DFT results

Within DFT (PBEsol), a (11-20)-oriented ScInAlN3 surface in P3m1 (9.4 Å film) is found to have an E_vac − E_CBM of 3.87 eV.

a (11-20)-oriented NiCu2Al surface in R-3m (6.5 Å film) was studied in DFT (PBEsol), where its surface energy γ equals 1.58 J/m2.

Within RPBE, a sheet of WSSe in R3m (1 layer) (remark: doubtful) is found to have an E_vac − E_CBM of 3.11 eV.

ordered Cs0.5Rb0.5O in Imm2 was studied in HSE06@PBE, where its calculated minimum direct energy gap equals 3.418 eV.

YScInN3 in Amm2 was studied in DFT (PBE), where its average distance d_avg from In to the 5 nearest atoms equals 2.281 Å.

The (100) surface of GaAl4As5 in Imm2 (6.1 Å film) was studied in RPBE, where its calculated minimum direct energy gap equals 0.646 eV.

a (111)-oriented bcc niobium metal surface (5.7 Å film) was studied in rev-vdW-DF2 (remark: doubtful: it includes the strain energy of another functional's geometry), where its surface energy γ equals 2.65 J/m2. Experimentally, Nb (Im-3m) has a mean surface energy of 2.1 J/m² (high temperature, near melting point).

Within DFT (LDA), ordered Sn0.25Ge0.625Si0.125 in P3m1 is found to have a calculated energy gap between occupied and unoccupied states of 0.000 eV.

Within PET-MAD-S 1.6 (machine-learned potential), a neutral titanium antisite on the tungsten site (Ti_W) (next to 4 Nb, 6 Si and 2 W) in TiW2NbSi4 in Pmm2 (32-atom cell, from the pure elements) is found to have a formation energy of -1.12 eV.

a (100)-oriented rutile ruthenium oxide surface (6.7 Å film) was studied in DFT (PBEsol), where its surface energy γ equals 1.71 J/m2.

Within DFT (PBEsol), a neutral selenium vacancy (V_Se) (site 1 of 3) in Pb4SnSe5 in C2/m (30-atom cell) is found to have an average outward displacement of the defect's nearest neighbors of -0.083 Å and a maximum change in position of a host atom of 0.152 Å.

VW2CN2 in Amm2 was studied in PET-OMat-S (machine-learned potential), where its V/N equals 9.9 Å³/atom.

A neutral gallium antisite on the aluminum site (Ga_Al) (site 2 of 2) in InGaAl2O6 in R3 (40-atom cell, from the pure elements) was studied in DFT (PBEsol), where its formation energy equals 2.96 eV.

A neutral antimony antisite on the bismuth site (Sb_Bi) in In2SbBi in R3m (under +0.8% of biaxial strain in the (0001) plane ({111} on the underlying cubic axes), 28-atom cell, from the pure elements) was studied in DFT (PBEsol), where its formation energy equals -0.25 eV.

a (11-20)-oriented MgZn3S2Se2 surface in P3m1 (6.0 Å film) was studied in r2SCAN+D3(BJ)-ATM (remark: doubtful: it includes the strain energy of another functional's geometry), where its surface energy γ equals 0.56 J/m2.

Within DFT (PBEsol), a neutral Ga vacancy (site 2 of 5) in InGa5N6 in P3m1 (36-atom cell) is found to have a calculated largest gap near EF of 1.120 eV and a calculated energy gap between occupied and unoccupied states of 0.000 eV.

Within PBE+D3, a neutral selenium interstitial (Se_i) in SnSiS2Se2 in Pm (24-atom cell, from the pure elements) is found to have a formation energy of 0.79 eV.

Within DFT (r2SCAN), Nb2Cd3SbP3 in R3m is found to have a crystal density of 5.785 g/cm³, a mean distance to the closest neighbouring atom of 2.514 Å, a lattice parameter a of 8.254 Å, a lattice constant c of 10.77 Å, an average distance d_avg from P to the 5 nearest atoms of 2.533 Å and an average distance d_avg from Sb to the 5 nearest atoms of 2.819 Å.

a (11-20)-oriented PbSiC2 surface in P63mc (5.1 Å film) was studied in SevenNet-l3i5 (machine-learned potential), where its surface energy γ equals 0.61 J/m2.

Within DFT (LDA), a (11-20)-oriented ordered Sn0.25Si0.25Ge0.5 surface in P3m1 (4.1 Å film, hydrogen-capped) is found to have an E_vac − E_CBM of 2.79 eV.

Within DFT (PBE), a (111)-oriented delta-titanium dihydride surface (12.8 Å film) is found to have a vacuum work function of 4.15 eV.

rock-salt lutetium monosulfide was studied in DFT (r2SCAN), where its calculated band-gap energy equals 0.00 eV.

The (100) surface of Sr4As2O in I4/mmm (9.6 Å film) was studied in SevenNet-0 (machine-learned potential), where its surface energy γ equals 0.47 J/m2.

Within r2SCAN+D4, a sheet of Tl2O in R-3m (4 layers) is found to have an energy of cleavage of 0.28 J/m2.

Within DFT (PBE), the (100) surface of Co2AgCu4 in C2/m (5.3 Å film) is found to have a total magnetic moment per atom of 0.53 Bohr magnetons per atom.

Within DFT (PBEsol), Al6SbP2As3 in P31m is found to have a crystal density of 3.438 g/cm³, a mean distance to the closest neighbouring atom of 2.428 Å, a lattice parameter a of 6.948 Å, a lattice constant c of 6.590 Å, an average distance d_avg from P to the 4 nearest atoms of 2.377 Å and an average distance d_avg from Sb to the 4 nearest atoms of 2.646 Å.

A (110)-cut slab of Na2HgO2 (about 7 Å thick, with Cu for the outermost Hg) was studied in DFT (PBE), where its largest on-site spin moment equals 0.381 μ_B.

Within MACE-MPA-0 (machine-learned potential), Sc5Ga3O12 in R3 is found to have a Hill shear modulus of 75.31 GPa, an isotropic Young's modulus in the Voigt–Reuss–Hill (VRH) scheme of 196.5 GPa, a highest Γ-point phonon frequency of the simulation cell of 663.2 cm^-1 and an alloy formation enthalpy from the R-3c parent compounds Sc2O3 and Ga2O3 of 24.73 meV per atom.

Within DFT (PBEsol), a (010)-oriented IrCu3Al5 surface in Imm2 (6.5 Å film) is found to have a surface energy γ of 1.22 J/m2.

Within DFT (LDA), a (110)-oriented half-Heusler ScAuSn surface (9.2 Å film) is found to have a vacuum work function of 4.02 eV.

Within PBE+D3(BJ), an antimony-for-selenium substitution (Sb_Se) (site 2 of 3) in TiSSe in P3m1 (16.7% Sb) is found to have a lattice parameter a of 3.399 Å, a lattice constant c of 17.58 Å, a ⟨dNN⟩ (dopant site, 3-fold coordination) of 2.922 Å and a relative change in mean atomic volume of 1.265 %.

a (101)-oriented SrCo2As2 surface in I4/mmm (11.1 Å film) was studied in DFT (PBEsol), where its total magnetic moment per atom equals 0.00 Bohr magnetons per atom.